Mn2La3Sb3O14 in R-3m, (10-14) facet, outermost layer a half-occupied layer of O, subsurface 2 O and LaMn2Sb, from the bulk band edges by r2SCAN+U => electron affinity 3.35 eV
CuBiO3 in Pnma, (001) facet, outermost layer Bi (out of Bi2Cu2), subsurface 2 O, O, BiCu2 (out of Bi2Cu2) and O by r²SCAN => filled surface states above valence top 0.16 eV, empty surface states below conduction bottom 0.31 eV, tensile surface stress averaged over directions 0.1 N/m